Calculated properties

When monoclinic barium silver iodide BaAgI3 (C2/m) is calculated with r2SCAN+rVV10, the ⟨V_Bader⟩(Ag) is 24.8 Å³, the ⟨V_Bader⟩(Ba) is 29.1 Å³ and the ⟨V_Bader⟩(I) is 46.9 Å³.